{"formula": "GaAl4As3Sb2", "sg": "Cm", "case": "Sn incorporated on the Al sublattice (Sn_Al) (site 4 of 4), on 1 of 12 sublattice sites", "xc": "DFT (LDA)", "remark": "doubtful", "total spin magnetic moment of the cell [μB]": 0.080, "max. atomic spin moment ms [μB]": 0.014}
{"formula": "LiLa4AuO8", "sg": "Cmmm", "case": "Sr incorporated on the La sublattice (Sr_La) (site 2 of 2), on 1 of 8 sublattice sites", "xc": "PBEsol+D3", "remark": "doubtful: the moment doesn't fit the electron count, so bands are partly filled on this k-mesh", "total spin magnetic moment of the cell [μB]": 0.709, "max. atomic spin moment ms [μB]": 0.056}
{"formula": "BiSbSe3", "case": "Mn substituting for Bi in a sheet, 25% Mn", "xc": "rSCAN", "total spin magnetic moment of the cell [μB]": 4, "max. atomic spin moment ms [μB]": 3.965}
{"formula": "Cd3Zn2S3Se2", "sg": "Cm", "case": "Bi incorporated on the S sublattice (Bi_S) (next to 1 Cd and 3 Zn), on 1 of 9 sublattice sites", "xc": "DFT-PBEsol", "remark": "doubtful: the moment doesn't fit the electron count, so bands are partly filled on this k-mesh", "total spin magnetic moment of the cell [μB]": 0.886, "max. atomic spin moment ms [μB]": 0.235}